{"compound": "Ba3CaSn2O9", "space_group": "P-3m1", "method": "DFT (r2SCAN)", "average QTAIM charge of Ba [e]": 1.60, "average QTAIM charge of Ca [e]": 1.55, "average QTAIM charge of Sn [e]": 2.57, "average QTAIM charge of O [e]": -1.28}
{"compound": "PuSrLi₂Cl₈", "space_group": "No. 2", "method": "r2SCAN+U", "average QTAIM charge of Li [e]": 0.92, "average QTAIM charge of Sr [e]": 1.65, "average QTAIM charge of Pu [e]": 2.31, "average QTAIM charge of Cl [e]": -0.72}